Calculated properties

Task: estimate the PBE0-D3(BJ) result for the gas-phase reaction ZrCl3(NHEt) → ZrHCl3 + HN=CHMe (remark: not checked against measurements).
Answer: reaction enthalpy at 298 K 232.1 kJ/mol and reaction entropy at 298 K and 1 bar 157 J/(mol K)

Task: estimate the optB88-vdW//PBE0-D3(BJ) result for the gas-phase reaction AlHF2 → AlHF + F (remark: not checked against measurements).
Answer: reaction enthalpy at 298 K 657.0 kJ/mol

Q: What does ωB97M-V//PBE0-D3(BJ) give for the gas-phase reaction SiMe2(OMe)2 + NH3 → SiMe(NH2)(OMe)2 + CH4?
A: The reaction enthalpy at 298 K is -65.5 kJ/mol, the Gibbs energy of reaction at 298 K and 1 bar is -66 kJ/mol, the Gibbs energy of reaction at 500 K and 1 bar is -66 kJ/mol and the Gibbs energy of reaction at 700 K and 1 bar is -66 kJ/mol.

Q: What does PBE0-D3(BJ) give for the gas-phase reaction Nb(NtBu)(OiPr)3 → Nb(NtBu)(OH)(OiPr)2 + propene (remark: not checked against measurements)?
A: The reaction enthalpy at 298 K is 86.2 kJ/mol and the reaction entropy at 298 K and 1 bar is 210 J/(mol K).

Q: What does ωB97M(2)//PBE0-D3(BJ) give for the gas-phase reaction Cu(hfac)2 + NH3 → Cu(NH2)(hfac) + Hhfac (hfac: hexafluoroacetylacetonato) (remark: not checked against measurements)?
A: The reaction enthalpy at 298 K is 103.1 kJ/mol.

Task: estimate the ωB97M(2)//PBE0-D3(BJ) result for the gas-phase reaction GaMe2(NHMe) → GaHMe2 + HN=CH2 (remark: not checked against measurements).
Answer: reaction enthalpy at 298 K 158.9 kJ/mol

Task: estimate the PBE0-D3(BJ) result for the gas-phase reaction Al(CH3CH(CH2)CH3)2(acac) → Al(CH3CH(CH2)CH3)(CH3CHCH2)(acac) + CH3 (acac: acetylacetonate) (remark: not checked against measurements).
Answer: reaction enthalpy at 298 K 334.2 kJ/mol and reaction entropy at 298 K and 1 bar 195 J/(mol K)

Q: What does optB88-vdW//PBE0-D3(BJ) give for the gas-phase reaction Hf(CH3O)(MeCp)2(CH3) → Hf(CH3O)(MeCp)(CH3) + MeCp (remark: not checked against measurements)?
A: The reaction enthalpy at 298 K is 370.2 kJ/mol.

Task: estimate the ωB97M-V//ωB97X-D3(BJ) result for the gas-phase abstraction Cu(iPr-amd) + Cl → Cu(CH3CH(CH2)NC(CH3)NCH(CH3)CH3) + HCl (iPr-amd: N,N'-diisopropylacetamidinate) (remark: this method missed its lab check on transition metals' reaction enthalpies).
Answer: reaction enthalpy at 298 K -33.4 kJ/mol, Gibbs energy of reaction at 100 °C and 1 bar -37.6 kJ/mol, Gibbs energy of reaction at 200 °C and 1 bar -39.0 kJ/mol, Gibbs energy of reaction at 300 °C and 1 bar -40.5 kJ/mol and Gibbs energy of reaction at 400 °C and 1 bar -42.0 kJ/mol

Task: estimate the CCSD(T)//PBE0-D3(BJ) result for the gas-phase reaction Ag(dmap) + H2O → Ag(OH) + Hdmap (dmap: 1-dimethylamino-2-propoxo) (remark: not checked against measurements).
Answer: reaction enthalpy at 298 K 45.9 kJ/mol

Q: What does r2SCAN-D4//PBE0-D3(BJ) give for the gas-phase reaction AlH2(OiPr) → AlH3 + Me2CO (remark: not checked against measurements)?
A: The reaction enthalpy at 298 K is 188.0 kJ/mol.

Task: estimate the r2SCAN-D4//PBE0-D3(BJ) result for the gas-phase reaction TaCl4(NHiPr) → TaHCl4 + HN=CMe2 (remark: not checked against measurements).
Answer: reaction enthalpy at 298 K 194.4 kJ/mol

Q: What does r2SCAN-D4//ωB97X-D3(BJ) give for the homogeneous gas reaction WOCl4 + SiCl3 → WOCl3 + SiCl4 (abstraction route) (remark: the same calculation in ωB97M-V missed its lab check on transition metals' reaction enthalpies; strong spin-orbit coupling is left out)?
A: The reaction enthalpy at 298 K is -136.8 kJ/mol.

Task: estimate the ωB97M-V//PBE0-D3(BJ) result for the gas-phase reaction GaH2Me → GaH + CH4 (remark: not checked against measurements).
Answer: reaction enthalpy at 298 K 42.4 kJ/mol, Gibbs energy of reaction at 298 K and 1 bar 8 kJ/mol, Gibbs energy of reaction at 500 K and 1 bar -16 kJ/mol and Gibbs energy of reaction at 700 K and 1 bar -39 kJ/mol

Q: What does r2SCAN+rVV10//PBE0-D3(BJ) give for the gas-phase reaction SiBrCl3 → SiBrCl2 + Cl (remark: not checked against measurements)?
A: The reaction enthalpy at 298 K is 437.8 kJ/mol.

Q: What does r2SCAN-D4//PBE0-D3(BJ) give for the gas-phase reaction Al(CH3CH(CH3)O)(CH3)2 → AlH(CH3)2 + CH3C(CH3)O (remark: the same calculation in ωB97M-V missed its lab check)?
A: The reaction enthalpy at 298 K is 190.1 kJ/mol.